Calculated properties

When ordered Rb0.5K0.25Na0.25AuSe0.5S0.5 [Imm2] is calculated with HSE06 (remark: doubtful: the cell and its end members may not have kept one structure), the mixing enthalpy with respect to Amm2 RbKAu2SeS and Amm2 RbNaAu2SeS is 3.720 meV per atom.